According to GGA-PBEsol, neutral antisite Hf on the Ir sublattice in hexagonal HfIr3B4 in P6_3/m, #176 (32-atom simulation cell) has a DOS within ~0.4 eV of E_F of 0.272 states/eV per atom.
According to HSE, substitutional Ge on the Al site in tetragonal MoRu3Al2 in P4/mmm, #123 (sublattice concentration 1/8) has a DOS within ~0.4 eV of E_F of 0.363 states/eV per atom.